Calculated properties

According to DSH, KVOBr3Cl (P1) (+1.5% biaxial strain in the (001) plane, other dimensions held) has a theoretical energy band gap of 3.6 eV.